{"formula": "a-SiO2 surface, OH coverage 4.1 nm⁻²", "case": "etch step (*O)3Si(OH) + HF(g) + NH3(g) → (*O)3SiF + H2O(g) + NH3(g) (HF replacing OH, with NH3 as the proton's relay), Si site, starting Si-O bonds (Å): 1.59, 1.61, 1.64, 1.65, cell 1.45 nm²", "xc": "rev-vdW-DF2//r2SCAN+rVV10", "remark": "not checked against measurements; one patch of a glass that a learned potential made; one site of one small amorphous model; the surface is metastable, as it has a lower form", "total co-adsorption energy of the two molecules in the initial state, negative for binding [eV]": -1.81, "ΔEr from isolated reactants to desorbed products [eV]": -0.30, "energy of reaction from the isolated reactants to the adsorbed products, without desorption [eV]": -1.48, "total desorption energy of both gaseous products [eV]": 1.18}